First-principles data

| Crystal | Case | Functional | Remark | Result |
|---|---|---|---|---|
| the reaction CH2CH(CH2)O* → CH2CHCH2* + O* on Rh(100) | - | rev-vdW-DF2 | this method missed its lab check | activation barrier from the adsorbed reactant 0.61 eV |
| the reaction Ru(CH2CHCHCH2)(PhEt)* → Ru(CH2CHCHCH2)* + PhEt* on Ru(0001) precovered with 7.5 O per nm² | 1.59 nm² cell, PhEt: ethylbenzene | rev-vdW-DF2 | this method missed its lab check on clean surfaces' barriers; an adsorbate's ring lies on the surface, and has nearly left its metal; an adsorbed state may be short-lived; the saddle is mainly another motion than the bond's breaking | activation barrier from the adsorbed reactant 0.06 eV |
| reaction Al(N(CH3)2)3* → Al(N(CH3)2)2* + N(CH3)2* on Al/Ni-terminated NiAl(110) precovered with 12.2 Al per nm² | periodic surface cell of 1.64 square nanometres | RPBE//rev-vdW-DF2 | - | activation barrier from the adsorbed reactant 0.63 eV; energy of the transition state relative to the gas-phase reactant -0.02 eV; energy of the transition state less that on the clean surface, both relative to the gas 0.09 eV |
| dissociation of adsorbed CH3CH2OH into adsorbed CH2CH2OH and H on Cl-precovered Mo(110) (8.9 Cl atoms per nm²) | periodic surface cell of 1.12 square nanometres | rev-vdW-DF2 | this method missed its lab check on clean surfaces' barriers; the layer rearranges into a higher form than its reference, and a lower one may exist | activation barrier from the adsorbed reactant 1.75 eV; reverse activation barrier from the separately adsorbed products 0.75 eV; energy of the transition state relative to the gas-phase reactant 1.49 eV |
| surface step CHCHCHCHC* → CHCHCHC* + CH* on aluminum/copper-terminated η2-CuAl(001), cell axes b < c < a | - | rev-vdW-DF2 | this method missed its lab check | activation barrier from the adsorbed reactant 1.50 eV |
| reaction Hf(CpH)(NH2)Cl2* → Hf(CpH)(NH2)Cl* + Cl* on Hf/N-terminated HfN(100) | - | optB88-vdW//rev-vdW-DF2 | the same calculation in rev-vdW-DF2 missed its lab check | activation barrier from the adsorbed reactant 0.28 eV |
| CH3OH* → CH2OH* + H* on Ir(111) already carrying 7.8 × 10¹⁴ CO/cm² | periodic surface cell of 1.03 square nanometres | RPBE//rev-vdW-DF2 | the layer rearranges into a higher form than its reference, and a lower one may exist; the reactant is unbound in this method, so this means little | activation barrier from the adsorbed reactant 1.22 eV |
| dissociation of adsorbed SiCl2I2 into adsorbed SiCl2I and I on Ni/Si-terminated NiSi(010) (b < a < c setting) | - | optB88-vdW//rev-vdW-DF2 | the same calculation in rev-vdW-DF2 missed its lab check | activation barrier from the adsorbed reactant 0.17 eV; energy of the transition state relative to the gas-phase reactant -0.72 eV |
| the reaction Rh(C2H4)2* → Rh(C2H4)* + C2H4* on Al/Rh-terminated RhAl(110) precovered with 11.9 Al per nm² | 1.01 nm² cell | rev-vdW-DF2 | this method missed its lab check on clean surfaces' barriers | activation barrier from the adsorbed reactant 0.33 eV; reverse activation barrier from the separately adsorbed products 1.26 eV |
| reaction Al(MeCp)Cl* → Al(MeCp)* + Cl* on Al-terminated D023-ZrAl3(110) | - | RPBE//rev-vdW-DF2 | - | activation barrier from the adsorbed reactant 0.05 eV |
| reaction Ru(dmbd)(CO)3* → Ru(dmbd)(CO)2* + CO* on Al-terminated RuAl(100) precovered with 1.2 dmbd per nm² | 1.61 nm² cell, dmbd: 2,3-dimethylbutadiene | RPBE//rev-vdW-DF2 | the barrier may be far too high, as the path may not begin at the reactant's lowest pose; the saddle has no imaginary mode on a rigid slab; the reactant is unbound in this method, so this means little | activation barrier from the adsorbed reactant 1.60 eV |
| bond cleavage in WOCl4* forming WCl4* + O* on Si-terminated tetragonal WSi2(112) after preadsorption of 12.1 O atoms nm⁻² | periodic surface cell of 1.24 square nanometres | r2SCAN+rVV10//rev-vdW-DF2 | the same calculation in rev-vdW-DF2 missed its lab check on clean surfaces' barriers; the surface itself rearranges; it may split as it lands; the barrier may be far too high, as the path may not begin at the reactant's lowest pose; the layer rearranges into a higher form than its reference, and a lower one may exist; may include a further rebuilding of the surface | activation barrier from the adsorbed reactant 1.79 eV |
| reaction Cu(hfac)(cod)* → Cu(cyclo[CH2CH2CHCHCH2CHCHCH])(hfac)* + H* on Al/Cu-terminated θ-CuAl2(101) | cod: 1,5-cyclooctadiene, hfac: hexafluoroacetylacetonate | optB88-vdW//rev-vdW-DF2 | the same calculation in rev-vdW-DF2 missed its lab check; it probably has a faster way to split; further bonds break past the saddle | activation barrier from the adsorbed reactant 1.24 eV; energy of the transition state relative to the gas-phase reactant -1.44 eV |